r²SCAN+U run on Sr2ScCrO6 in C2/m finished: slope of E_g versus pressure = -2.0 meV/GPa, calculated hydrostatic deformation potential of the gap (dE_g/dlnV) = 0.33 eV, calculated change in the smallest direct energy gap per unit volumetric strain = -2.47 eV, d ln μ/d ln V of the magnetic moment μ = 1.13, bulk modulus B = 166 GPa
r2SCAN meta-GGA run on Ta2MnAl3 in P63/mmc finished: magnetic moment per atom = 0.00 μB/atom